r²SCAN run on Sc3ZrP4 in C2/m finished: energy of formation = -1.67 eV per atom